{"compound": "Sr3V2O8", "space_group": "R-3m", "system": "+3% biaxial strain in the (10-10) plane", "method": "PET-MAD-S 1.6 (machine-learned potential)", "strain energy per atom [meV atom⁻¹]": 12.09, "mean in-plane stress σ_∥ (positive = tensile) [GPa]": 4.312}
{"compound": "monoclinic LaLuY₂O₆", "space_group": "Pm", "system": "uniaxial strain ε = -0.5% along [100]", "method": "r2SCAN+rVV10+SOC", "strain energy per atom [meV atom⁻¹]": 0.133, "σ_uniaxial (tensile > 0) [GPa]": -0.615}
{"compound": "Al4PAs2Sb", "space_group": "R3m", "system": "+3% uniaxial strain along [0001]", "method": "SOGGA", "strain energy per atom [meV atom⁻¹]": 7.661, "σ_uniaxial (tensile > 0) [GPa]": 3.527}
{"compound": "orthorhombic PbCd₄Se₅", "space_group": "Imm2", "system": "applied [100]–[010] shear of +5.4%", "method": "r2SCAN", "strain energy per atom [meV atom⁻¹]": 1.798, "tangential stress [GPa]": 0.349}
{"compound": "tetragonal ordered Sn₀.₇₅Ge₀.₂₅O₂", "space_group": "P4̄m2", "system": "+2% isotropic strain within the (110) plane", "method": "r2SCAN", "strain energy per atom [meV atom⁻¹]": 6.563, "mean in-plane stress σ_∥ (positive = tensile) [GPa]": 4.074}
{"compound": "rhombohedral RbAg₂RhF₆", "space_group": "R3̄", "system": "-0.8% isotropic strain within the (112̄0) plane", "method": "PBEsol", "strain energy per atom [meV atom⁻¹]": 0.271, "mean in-plane stress σ_∥ (positive = tensile) [GPa]": -0.330}
{"compound": "trigonal LaHfNbO₆", "space_group": "P3̄1c", "system": "-1% isotropic strain within the (0001) plane", "method": "SevenNet-l3i5+D3(BJ) (machine-learned potential)", "strain energy per atom [meV atom⁻¹]": 2.412, "mean in-plane stress σ_∥ (positive = tensile) [GPa]": -2.699}
{"compound": "rutile PbO₂", "system": "+0.5% isotropic strain within the (110) plane", "method": "B3LYP", "strain energy per atom [meV atom⁻¹]": 0.793, "mean in-plane stress σ_∥ (positive = tensile) [GPa]": 1.246}
{"compound": "tetragonal Cs₂PdH₄", "space_group": "P4₂/mnm", "system": "uniaxial strain ε = +2.4% along [001]", "method": "PBEsol", "strain energy per atom [meV atom⁻¹]": 0.567, "σ_uniaxial (tensile > 0) [GPa]": 0.327}
{"compound": "rhombohedral ordered Sc₀.₅In₀.₅N", "space_group": "R3̄m", "system": "+0.8% isotropic strain within the (0001) plane", "method": "r2SCAN", "strain energy per atom [meV atom⁻¹]": 1.961, "mean in-plane stress σ_∥ (positive = tensile) [GPa]": 3.544}
{"compound": "wurtzite MgTe", "space_group": "P6₃mc", "system": "(0001) plane strained biaxially by +3%, remaining dimensions unchanged", "method": "PBEsol+D3(BJ)", "strain energy per atom [meV atom⁻¹]": 15.22, "mean in-plane stress σ_∥ (positive = tensile) [GPa]": 2.401}
{"compound": "wurtzite BeSe", "system": "+1.5% isotropic strain within the (112̄0) plane", "method": "r2SCAN", "strain energy per atom [meV atom⁻¹]": 4.268, "mean in-plane stress σ_∥ (positive = tensile) [GPa]": 2.660}
{"compound": "monoclinic Co₂NiSi₃P₆", "space_group": "C2", "system": "+2.4% isotropic strain within the (010) plane", "method": "HSE06", "strain energy per atom [meV atom⁻¹]": 8.980, "mean in-plane stress σ_∥ (positive = tensile) [GPa]": 3.716}
{"compound": "hexagonal AgCuAl₂O₄", "space_group": "P6̄m2", "system": "-1% isotropic strain within the (0001) plane", "method": "r2SCAN", "strain energy per atom [meV atom⁻¹]": 2.810, "mean in-plane stress σ_∥ (positive = tensile) [GPa]": -4.053}
{"compound": "orthorhombic ordered Al₀.₈Ga₀.₂N", "space_group": "Immm", "system": "(001) plane strained biaxially by -3.6%, remaining dimensions unchanged", "method": "r2SCAN", "strain energy per atom [meV atom⁻¹]": 53.59, "mean in-plane stress σ_∥ (positive = tensile) [GPa]": -30.48}
{"compound": "infinite-layer CaCuO₂", "system": "+1.5% strain along the [110] axis, no transverse cell relaxation", "method": "PET-MAD-S 1.6 (machine-learned potential)", "strain energy per atom [meV atom⁻¹]": 2.925, "σ_uniaxial (tensile > 0) [GPa]": 5.350}
{"compound": "rhombohedral MgCN₂", "space_group": "R3̄m", "system": "-2% isotropic strain within the (0001) plane", "method": "LDA", "strain energy per atom [meV atom⁻¹]": 5.183, "mean in-plane stress σ_∥ (positive = tensile) [GPa]": -4.093}
{"compound": "rhombohedral SrNiF₆", "space_group": "R3̄m", "system": "(112̄0) plane strained biaxially by -4.5%, remaining dimensions unchanged", "method": "PBEsol", "strain energy per atom [meV atom⁻¹]": 28.91, "mean in-plane stress σ_∥ (positive = tensile) [GPa]": -9.848}
{"compound": "monoclinic Cu₂CdSnS₂Se₂", "space_group": "C2", "system": "+0.75% isotropic strain within the (001) plane", "method": "r2SCAN+rVV10", "strain energy per atom [meV atom⁻¹]": 0.658, "mean in-plane stress σ_∥ (positive = tensile) [GPa]": 0.627}
{"compound": "tetragonal CdZnSnSe₄", "space_group": "I4̄", "system": "+2% isotropic strain within the (001) plane", "method": "r2SCAN", "strain energy per atom [meV atom⁻¹]": 2.904, "mean in-plane stress σ_∥ (positive = tensile) [GPa]": 0.825}
{"compound": "Pt", "system": "uniaxial strain ε = +3% along [001]", "method": "GFN1-xTB (tight binding)", "strain energy per atom [meV atom⁻¹]": 1.610, "σ_uniaxial (tensile > 0) [GPa]": 1.009}
{"compound": "alpha-As₂Te₃", "system": "-4.5% strain along the [001] axis, no transverse cell relaxation", "method": "SevenNet-l3i5+D3(BJ) (machine-learned potential)", "strain energy per atom [meV atom⁻¹]": 6.496, "σ_uniaxial (tensile > 0) [GPa]": -1.761}
{"compound": "wurtzite CdSe", "space_group": "P63mc", "system": "-0.8% biaxial strain in the (11-20) plane", "method": "PET-OMAD-S (machine-learned potential)", "strain energy per atom [meV atom⁻¹]": 0.770, "mean in-plane stress σ_∥ (positive = tensile) [GPa]": -0.532}
{"compound": "ottemannite Sn₂S₃", "space_group": "Pnma", "system": "(001) plane strained biaxially by -1.5%, remaining dimensions unchanged", "method": "LDA", "strain energy per atom [meV atom⁻¹]": 3.440, "mean in-plane stress σ_∥ (positive = tensile) [GPa]": -1.734}
{"compound": "antifluorite Mg₂Si", "system": "-3.6% strain along the [001] axis, no transverse cell relaxation", "method": "PBEsol+D3(BJ)", "strain energy per atom [meV atom⁻¹]": 10.90, "σ_uniaxial (tensile > 0) [GPa]": -4.869}
{"compound": "monoclinic CsI₂", "space_group": "C2/m", "system": "+1% isotropic strain within the (100) plane", "method": "r2SCAN", "strain energy per atom [meV atom⁻¹]": 0.396, "mean in-plane stress σ_∥ (positive = tensile) [GPa]": 0.112}
{"compound": "trigonal ordered In₀.₅Ga₀.₅Se₀.₅Te₀.₅", "space_group": "P3m1", "system": "(0001) plane strained biaxially by -1.5%, remaining dimensions unchanged", "method": "optB88-vdW", "strain energy per atom [meV atom⁻¹]": 3.508, "mean in-plane stress σ_∥ (positive = tensile) [GPa]": -1.276}
{"compound": "rutile SnO₂", "space_group": "P4₂/mnm", "system": "uniaxial strain ε = +2.4% along [100]", "method": "optB88-vdW", "strain energy per atom [meV atom⁻¹]": 2.458, "σ_uniaxial (tensile > 0) [GPa]": 2.599}
{"compound": "Ga2AsSb", "space_group": "P-4m2", "system": "+1.5% biaxial strain in the (001) plane", "method": "PBEsol", "strain energy per atom [meV atom⁻¹]": 3.093, "mean in-plane stress σ_∥ (positive = tensile) [GPa]": 1.288}
{"compound": "tetragonal Al₃PAs₂", "space_group": "I4̄m2", "system": "+0.8% isotropic strain within the (110) plane", "method": "PBEsol", "strain energy per atom [meV atom⁻¹]": 0.945, "mean in-plane stress σ_∥ (positive = tensile) [GPa]": 0.882}
{"compound": "Pb3Sn3SeS5", "space_group": "Cm", "system": "+1.5% biaxial strain in the (100) plane, other dimensions held", "method": "r2SCAN", "strain energy per atom [meV atom⁻¹]": 2.537, "mean in-plane stress σ_∥ (positive = tensile) [GPa]": 0.938}
{"compound": "Nb2MoO8", "space_group": "P1", "system": "+2.4% biaxial strain in the (001) plane, other dimensions held", "method": "LDA", "strain energy per atom [meV atom⁻¹]": 16.57, "mean in-plane stress σ_∥ (positive = tensile) [GPa]": 7.416}